DFT results

compound, system, theory, remark, result
interstitial O atom in the vicinity of the a-ZrO2/a-Al2O3 interface, "a-ZrO2 side, 2.7 Å from interface 1, nearest neighbors 1 Al and 1 O (q = +2), 3 Al (q = -2)", HISS, one site in one model; includes a wider rearrangement of the stack; the defect moves or rebonds away from this site; not converged with the cell's size; its depth differs with its charge; the same calculation in HSE06 missed its lab check, transition level above valence band of amorphous ZrO2 (0/-2) 2.33 eV
an O vacancy near the interface of amorphous ZrO2 on amorphous SiO2, "0.6 Å into the amorphous ZrO2 from interface 2, at a site bonded to 1 Si + 2 Zr", TASK, one site in one model; a metastable level in HSE06; a nearby site is lower; a lower state of another sort isn't counted; includes a wider rearrangement of the stack; the same calculation in HSE06 missed its lab check, transition level above valence band of amorphous ZrO2 (+1/0) 2.29 eV